DFT results

Q: What does r2SCAN give for a neutral Sc vacancy in HfIn3Sc2 (#123) (simulation box of 24 atoms)?
A: The electronic DOS in a window of about ±0.4 eV centered on the Fermi energy is 0.686 states/eV per atom.

Q: What does PET-MAD-S 1.6 (machine-learned potential) give for the (110) surface of VWGe4 (C2/m) (6.1 Å film)?
A: The surface energy is 1.53 J m-2.

Task: estimate the rev-vdW-DF2 result for a neutral Ba vacancy in Ba2BiCaO6 (#148) (simulation box of 30 atoms).
Answer: electronic DOS in a window of about ±0.4 eV centered on the Fermi energy 0.976 states/eV per atom

Task: estimate the r2SCAN result for a substitutional Bi impurity at the Ge site (5-fold site) in Ge3Pt4TaY2 (#21) (1 of 9 replaced).
Answer: energy of substitution 1.58 eV